Calculated properties

r2SCAN run on Y5C in I4/m finished: magnetic moment = 0.0 μB/atom
r2SCAN run on CaGa2Te4 in I422 finished: magnetic moment = 0.0 μB/atom
r2SCAN+rVV10 run on MgNiFeSnSe4 in Pc (remark: the magnetic order is undecided) finished: magnetic moment = 0.0 μB/atom
r2SCAN+rVV10 run on Mg4BAsSe4 in Cmc21 finished: magnetic moment = 0.0 μB/atom
r2SCAN+U run on BaNiTiO4 in I4/mmm finished: magnetic moment = 0.0 μB/atom
r2SCAN run on PbY2ZrO6 in C2 finished: magnetic moment = 0.0 μB/atom
r2SCAN run on MoCo3Ni3 in P2_1/m (remark: the magnetic order is undecided) finished: magnetic moment = 0.8 μB/atom
r2SCAN+rVV10 run on CsRbCu4F12 in Pmn2_1 finished: magnetic moment = 0.0 μB/atom
r2SCAN+rVV10 run on ZrNb2O7 in C2/c finished: magnetic moment = 0.0 μB/atom
r2SCAN run on SrMg2H6 in P4/mmm finished: magnetic moment = 0.0 μB/atom
HSE06 run on Na4CaCd3Zr2O10 in P1 finished: magnetic moment = 0.0 μB/atom
r2SCAN run on Fe6Pd in P4/nmm (remark: the magnetic order is undecided) finished: magnetic moment = 0.0 μB/atom